First-principles data

| formula | symmetry | method | result |
|---|---|---|---|
| WLi3O3F3 | R3, No. 146 | hybrid DFT (HSE06) | lowest optical phonon at the zone centre (negative if imaginary) 151.7 cm⁻¹ |
| CuF3 | R-3c, No. 167 | vdW-DF3-opt1 | volume 11.3 Å³ per atom |